Computed values

Q: What does Boltzmann transport with scattering in proportion to the density of states (r²SCAN's bands fitted to HSE06's, with spin-orbit coupling) give for MgSnP2 (space group I-42d) (temperature: 300, bands: hse06, doping: 18)?
A: The Seebeck coefficient with 10¹⁸ electrons per cm³ at 300 K, with scattering in proportion to the density of states is -213 μV/K and the Seebeck coefficient with 10¹⁸ holes per cm³ at 300 K, with scattering in proportion to the density of states is 354 μV/K.